DFT results

DFT-r2SCAN predicts that Ca2Mg4NiS7 (R-3m) has a maximum local magnetic moment of 1.49 μB, a spontaneous magnetization of 0.00 T and a FM stabilisation energy against the most favourable competing order of -2 meV per magnetic atom.
G0W0 with the Bethe-Salpeter equation (from r2SCAN) gives C26H26O2N10S14 (P-1) a lowest direct exciton energy (G0W0+BSE) of 2.44 eV, a computed Eb of the optical-gap exciton of 0.31 eV and a first singlet exciton binding energy using G0W0 levels of 0.31 eV.